Computed values

DFT (r2SCAN) run on amorphous InGaZnO₄, O atom (bonded to 1 In, 1 Ga and 1 Zn; 3.69 Å from the defect) at interstitial H (charge +1; as a hydroxyl; nearest metals Zn at 2.3 Å, Zn at 2.4 Å, Zn at 2.5 Å, In at 2.5 Å and In at 2.7 Å) (remark: not checked against measurements; a learned potential made the glass; without the cell's charged background, about 0.2 eV higher per unit of positive charge; with the core hole its sign may differ) finished: initial-state oxygen 1s core-electron binding energy minus its mean value in the film without defects = -0.37 eV, initial-state chemical shift of the O 1s XPS binding energy from the same atom's defect-free value = 0.06 eV